crystal & space group & method & enthalpy of formation [eV per atom] \\
\hline
Ga3P2As & Immm & SevenNet-l3i5 (machine-learned potential) & -0.05 \\